Calculated properties

Compound  Space group  System  Theory  Remark  Result
hafnia (HfO2)  No. 29  titanium replacing hafnium complexed with fluorine replacing oxygen, charge -1, spin 1, on the O site with 3 Hf at a mean 2.10 Å, about C1 symmetry, nucleus: O with 3 Hf at 2.10 to 2.16 Å and 1 Ti at 2.16 Å, 2.16 Å from the atom with the most spin  hybrid DFT (HSE06)  the electron may be partly the host's own  oxygen-17 hyperfine interaction tensor eigenvalue closest to zero 1.47 MHz; ¹⁷O A-tensor eigenvalue of intermediate magnitude 2.18 MHz; ¹⁷O A-tensor eigenvalue of largest magnitude 3.48 MHz; core-polarization contribution to the ¹⁷O isotropic hyperfine coupling constant 0.31 MHz
reconstructed variant of OH-bearing amorphous InGaZnO4  -  recoil ejection of In from the surface, kick along the outward normal to the In atom, which has 6 In-O bonds to the surface and lies 2.19 Å below the highest atom, 1.16 nm² cell at 0 K  HSE06 on r2SCAN geometries  not checked against measurements; a learned potential made the glass  ΔE for removal of neutral In to infinity (all atoms frozen) 12.78 eV
reaction of HF with the titanium silicate model compound Ti(OSiH3)2(OH)-OSiH3 to break the Ti–O bond under aqueous conditions  -  3 further explicit waters, etchant at 1 mol/L, a path on which the metal first binds the new group  r2SCAN-D4/SMD//B3LYP-D4  this method missed its lab check; the change with temperature is unreliable; the metal has fewer neighbors than in many solids, so may react far more easily than its film; the metal may hold too few waters; ωB97M-V's barriers on metals are below measured ones; forms with a further bridge, which can be much lower, were left out  lg(k/s⁻¹) per bond from Eyring theory at 80 °C and c(etchant) = 1 mol/L 5.9
amorphous In-Ga oxide (In:Ga = 1:2)  -  O atom (bonded to 3 Ga; 3.57 Å from the defect) at interstitial H (charge +1; as a hydroxyl; nearest metals Ga at 2.3 Å, Ga at 2.4 Å, In at 2.8 Å, Ga at 3.0 Å and Ga at 3.0 Å)  LAK on r2SCAN geometries  such values missed their lab check; a learned potential made the glass  ¹⁷O quadrupolar coupling constant C_Q 5.02 MHz
HCOOH on the Si(100)-(2×1):F surface, one F on every dimer atom  -  coverage 0.85 per nm², reacted: 1 of its O on 1 Si, its C on 1 Si, inserted into a surface bond, and in the surface 1 Si-Si bond opened  r2SCAN+rVV10  not checked against measurements; other products may be lower  energy change on reactive adsorption of the gas-phase molecule (negative if exothermic) -1.45 eV
cleavage of Si2H6* to 2 SiH3* on Co/Si-terminated CoSi(100) at 3.4 CO nm⁻² precoverage  -  1.17 nm² cell  harmonic transition-state theory on optB88-vdW//rev-vdW-DF2  the same calculation in rev-vdW-DF2 missed its lab check on clean surfaces' barriers  log10(k_rev/s⁻¹) at 300 °C, per site at unit coverages 6.0; log10 of the reactive sticking coefficient at 300 °C, neglecting site blocking by the layer 0.0
hexagonal La2O3  P-3m1  Zr on La's site next to a vacancy of La, in its lowest form at each charge  DD-r2SCAN  not checked against measurements  ε(2-/3-) − E_v 5.57 eV; ∂(ε(-2/-3) − E_VBM)/∂P 19 meV/GPa; linear pressure coefficient of E_CBM − ε(-2/-3) -16 meV/GPa
rhombohedral perovskite LAO  -  oxygen vacancy defect complexed with silicon replacing aluminum, in its lowest form at each charge  DD-r2SCAN  rough, as the host's stress is far from linear; the pair may not be bound; not checked against measurements  relaxation volume at charge +2, Fermi level at the top of the valence band -3.3 Å3; charge-state +2 relaxation volume, Fermi level pinned to the conduction band edge -6.0 Å3
exchange reaction RuCl4(g) + Al(C2H5)3(g) → Ru(C2H5)Cl3(g) + Al(C2H5)2Cl(g)  -  -  ωB97M-V//ωB97X-D3(BJ) (ωB97X-V for some structures)  -  κ_Eckart (highest TS, 100 °C) 1; κ_Eckart (highest TS, 200 °C) 1; κ_Eckart (highest TS, 300 °C) 1; κ_Eckart (highest TS, 400 °C) 1
hydroxylated α-cristobalite SiO2(101) with 4.9 single silanols per nm²  -  reaction O-Fe(C5H5)* + HCOOH → O-Fe(O2CH)* + CpH (co-reactant's ligand exchange; following O-H* + FeCp2 → O-Fe(C5H5)* + CpH; the grafted Fe is bonded to one O and one OH of the surface), 1.63 nm² cell  RPBE//r2SCAN+rVV10  not checked against measurements  precursor-state adsorption energy before reaction (negative = bound) -0.08 eV; E(separated products) − E(separated reactants) -0.30 eV; reaction energy ΔE, separated reactants → adsorbed products (before desorption) -0.15 eV; ΔE_des of the gaseous product -0.15 eV
rupture of the Si–N linkage of SiF3–NHSiH3 (a molecular model of silicon nitride) on reaction with the F⁻ ion in water  -  4 further explicit waters, etchant at 1 mol/L, associative path  PBE0-D3(BJ)/SMD//B3LYP-D4  this method missed its lab check; ωB97M-V's Si-N barriers are far below those from measured etch rates  Gibbs free energy barrier at 25 °C (largest rise from the reactants or any preceding minimum) 40.5 kJ/mol; lg(k/s⁻¹) per bond from Eyring theory at 25 °C and c(etchant) = 1 mol/L 5.7
titanium monocarbide (TiC)  No. 225  tantalum replacing titanium, rich limits set by the pure elements or spontaneous vacancies, ignoring other compounds  RPBE on r2SCAN geometries  not checked against measurements  heat of solution of bulk tantalum at the Ti-rich limit -1.41 eV; heat of solution of bulk tantalum at the C-rich limit -1.91 eV
bare Ru(0001) surface  -  one impact of a neutral 25 eV Cl atom, incident along the normal, on a line that passes 0.77 Å from Ru at the top and 1.30 Å from Ru 2.0 Å below the top, slab at 0 K, depths below the host's highest atom, negative above it  r2SCAN molecular dynamics  one trajectory, not a mean  substrate kinetic energy E_k at 32.3 fs 9.87 eV; substrate kinetic energy E_k at 40.8 fs 8.03 eV; substrate kinetic energy E_k at 48.3 fs 7.72 eV; substrate kinetic energy E_k at 55.7 fs 8.08 eV; substrate kinetic energy E_k at 63.2 fs 6.88 eV; substrate kinetic energy E_k at 70.9 fs 5.57 eV
AlCl3 adsorbed on Al/Sc-terminated Al3Sc(111) precovered with 2.5 (MeCp) per nm²  -  2.03 nm² cell  r2SCAN+rVV10//rev-vdW-DF2  the same calculation in rev-vdW-DF2 missed its lab check on clean surfaces; the surface itself rearranges; the layer rearranges into a higher form than its reference, and a lower one may exist; an adsorbed state may be short-lived; it may split as it lands; may include a further rebuilding of the surface  adsorption energy E_ads (negative = bound) -1.48 eV
the reaction TaI5* → TaI4* + I* on Al-terminated Al3Ta(110) precovered with 3.6 CH3CH(CH2)CH3 per nm²  -  1.4 nm² cell  harmonic transition-state theory on rev-vdW-DF2  this method missed its lab check on clean surfaces' barriers; the layer rearranges into a higher form than its reference, and a lower one may exist; may be too fast, as any rise to the separated fragments isn't counted  log10 of the rate constant of the forward reaction in s⁻¹ at 200 °C 12.2; log10 of the rate constant of the forward reaction in s⁻¹ at 300 °C 12.3; log10 of the rate constant of the forward reaction in s⁻¹ at 400 °C 12.4
non-crystalline In–Ga–Zn oxide with [In]:[Ga]:[Zn] = 5:1:6  -  O atom (bonded to 4 Zn; 3.15 Å from the defect) at an O vacancy with one H 2.7 Å away (charge -1; as H on metal; the missing O was bonded to 1 In, 1 Ga and 1 Zn; the metals nearest to the vacant site are Ga at 1.6 Å, Zn at 1.7 Å, In at 2.3 Å, Zn at 3.2 Å and Zn at 3.7 Å)  DFT (r2SCAN)  such values missed their lab check; a learned potential made the glass; it may ionize in a larger cell; metals trap two of the electrons, and in HSE06 such forms are almost never as stable as charge +1  ¹⁷O quadrupolar coupling constant C_Q -2.74 MHz; η_Q 0.78
the reaction C2H2* → 2 CH* on Al/Cu-terminated θ-CuAl2(101)  -  -  harmonic transition-state theory on r2SCAN+rVV10//rev-vdW-DF2  the same calculation in rev-vdW-DF2 missed its lab check on barriers; the saddle has no imaginary mode on a rigid slab  log10 of the rate constant of the forward reaction in s⁻¹ at 200 °C -4.5; log10 of the rate constant of the forward reaction in s⁻¹ at 300 °C -1.5; log10 of the rate constant of the forward reaction in s⁻¹ at 400 °C 0.7; log10(k_rev/s⁻¹) at 300 °C, per site at unit coverages 4.9; log10 of the fraction of gas-phase collisions with the surface that lead to reaction at 300 °C -0.1
C  Fd-3m  Mn on C's site, charge 0, spin 1/2, about D2d symmetry, nucleus: C with 4 C at 1.54 Å, 3.57 Å from the atom with the most spin, mean of 2 alike  r2SCAN on HSE06 geometries  -  net spin within the atom's Voronoi cell 0.000 electrons
amorphous In-Zn-O with In:Zn = 1:2  -  O atom (bonded to 2 In and 2 Zn; 3.31 Å from the defect) at interstitial H (charge -1; as a hydroxyl; nearest metals Zn at 2.3 Å, In at 2.4 Å, Zn at 2.5 Å, Zn at 2.6 Å and In at 3.1 Å)  DFT (r2SCAN)  not checked against measurements; a learned potential made the glass; it may ionize in a larger cell; metals trap two of the electrons, and in HSE06 such forms are almost never as stable as charge +1; includes a lasting rearrangement of the glass; without the cell's charged background, about 0.2 eV higher per unit of positive charge; with the core hole its sign may differ  initial-state chemical shift of the O 1s binding energy from its mean in the defect-free film -0.25 eV; initial-state ΔBE(O 1s) vs. the same atom without the defect -0.44 eV
hydroxylated α-Al2O3(0001) slab bearing 15.3 bridging OH per square nanometer of surface  -  band of the bend of OH bonded to two Al (mixed with the bend of OH bonded to two Al and Ru; the lower in wavenumber of 2 such; one mode per cell) at the reacting site after the step O-H* + RuCp2 → O-Ru(C5H5)* + CpH, 1.4 nm² cell  DFT (PBEsol)  not checked against measurements; the product may have lower forms; less sure, as it couples to atoms that were held  absolute IR intensity A per cell (E-field perpendicular to the surface) 2.5 km/mol
clean Si-Co-Si trilayer-terminated CoSi2(111)  -  Cl atom (in Cl2MoO; bonded to Mo, and to Si of the surface) of reacted MoOCl4 (split into Cl2MoO (on Co and Si), Cl (on Si) and Cl (on Co and Si)), coverage 0.91 per nm²  r2SCAN ΔSCF on r2SCAN+rVV10 geometries  its lab check passed, but had no case like this; other products may be lower  Cl 2p3/2 core-level binding energy (CLBE, Fermi-level reference, aligned to one measured peak) 198.41 eV
bare Mo(110) surface  -  band of the antisymmetric Mo-B stretch of B bonded to four Mo (mixed with the antisymmetric stretch of H bonded to B and Mo; one mode per cell) at the reacting site after the step BH3 → BH2* + H*, 1.1 nm² cell  r2SCAN+rVV10  the product may have lower forms  mean length of the bonds involved in the stretch 2.150 Å; Cartesian IFC between the bonded atoms in the bond direction 8.5 eV/Å²; relative weight of the specified vibration in the band 56 %
amorphous Ga2O3  -  O atom (bonded to 2 Ga at 1.83 to 1.89 Å), defect-free, quenched sample 5  DFT (r2SCAN)  such values missed their lab check; a learned potential made the glass; the sign means little, as η is near 1  ¹⁷O quadrupolar coupling constant C_Q -4.82 MHz; η_Q 0.98
the reaction TiCpCl3* → TiCl3* + (Cp)* on Si-terminated C54-TiSi2(111) precovered with 3.3 (Cp) per nm²  -  1.82 nm² cell  optB88-vdW//rev-vdW-DF2  the same calculation in rev-vdW-DF2 missed its lab check on clean surfaces' barriers; only an estimate, as no saddle converged  E_a from the adsorbed reactant 2.52 eV; apparent activation barrier, referenced to the gas-phase reactant 1.67 eV
trinickel silicide (Ni3Si)  No. 221  interstitial chlorine (Cl_i) diffusion, under 1 bar of Cl2, as if the solution stayed dilute and no compound formed  PBEsol + harmonic transition-state theory on rescaled r2SCAN geometries and vibrations  not checked against measurements; the small cell strains the interstitial, raising its energy; the small cell strains the saddle, raising its energy; reaching this path from the most stable site may cost more  log10 permeability in atoms/(m·s) at 100 °C -68.4; log10 permeability in atoms/(m·s) at 400 °C -30.0; log10 permeability in atoms/(m·s) at 800 °C -12.2
tungsten (W)  No. 229  Rh substituting for W at a ⟨100⟩ edge dislocation, Burgers vector ⟨100⟩, line along ⟨011⟩, glide plane (011), one defect per 8.9 Å of line  DFT (PBEsol)  the same calculation in r2SCAN missed its lab check  binding energy to the dislocation (positive = attractive) 1.89 eV
N adatom on the mixed Si/Ti-terminated Ti5Si3(0001) surface  -  2.1 N atoms/nm², most stable site  rev-vdW-DF2  -  largest atomic displacement in the host lattice 0.21 Å; elastic energy of the host crystal 0.42 eV
vanadium (V)  No. 229  fluorine interstitial, under 1 bar of F2, if no compound forms  RPBE on rescaled r2SCAN geometries  not checked against measurements; run without spin, though r2SCAN would give the crystal moments; beyond the dilute limit, so only a formal value  log₁₀ solubility of F (F/host atomic ratio) at 100 °C 17.2; log₁₀ solubility of F (F/host atomic ratio) at 400 °C 7.8; log₁₀ solubility of F (F/host atomic ratio) at 800 °C 3.5
gaseous TaF2  -  name: tantalum difluoride  binary-encounter-Bethe (BEB) theory on G0W0 levels//ωB97X-D3(BJ)  not checked against measurements; a ground state's spin is unsure  σ_max (total electron-impact ionization) 7.66 Å²; electron impact energy at maximum σ_ion 85 eV
an antiparallel bilayer of GaSe-type AlSe on ZrS2 in AbC BaaB stacking  -  sites lettered from the bottom, anions in capitals, strained to a common lattice  HSE06-D3(BJ) on r2SCAN+rVV10 geometries  not checked against measurements; sensitive to the layer spacing, which this method didn't relax  energy relative to AbC AccA stacking 17.63 meV per unit cell
amorphous In-Ga-O with In:Ga = 3:1  -  O atom (bonded to 2 In and 1 Ga; 3.39 Å from the defect) at interstitial H (charge +1; as a hydroxyl; nearest metals In at 2.7 Å, In at 2.7 Å, In at 2.8 Å, Ga at 3.1 Å and In at 3.5 Å)  HSE06 on r2SCAN geometries  such values missed their lab check; a learned potential made the glass  ¹⁷O quadrupolar coupling constant C_Q 5.64 MHz
SiO2 on the polar faces of Al0.25Ga0.75N  -  O atom (bonded to 1 Si at 1.58 Å and 1 Ga at 1.80 Å with an angle of 124°; 3.1 Å from the defect's centre; 1.4 Å into the amorphous SiO2 from the interface at the N face (000-1) of Al0.25Ga0.75N) at an N dangling bond (backed by two Ga and one Al) with O in place of the N (charge 0; 1.1 Å into the Al0.25Ga0.75N from the interface at the N face (000-1) of Al0.25Ga0.75N) in a stack  hybrid DFT (HSE06)  one small model of the interface  net charge on O from ground-state IAO population analysis -0.86 e